r2SCAN run on H_i near the a-HfO2/a-In3GaZn2O8 interface, depth of 0.2 Å in amorphous HfO2 from interface 1, 1 O neighbor(s) in charge state +1, 1 In and 1 Zn neighbor(s) in charge state -1 (remark: one site in one model; one charge is only metastable; the same calculation in HSE06 missed its lab check) finished: defect level (+1/-1) above E_V of a-In3GaZn2O8 = 1.97 eV
TASK run on O vacancy with added S near the amorphous Al2O3/amorphous In3GaZn2O8 interface, in the amorphous Al2O3, 0.4 Å away from interface 1 (remark: one site in one model; the same calculation in HSE06 missed its lab check) finished: defect level (+2/0) above E_V of a-In3GaZn2O8 = 0.68 eV